Calculated properties

- monoclinic NaLiZrSe3 (No. 12), biaxial ε∥ = -0.8%, (001) plane: HSE lowest optical phonon at the zone centre (negative if imaginary) 66.47 cm⁻¹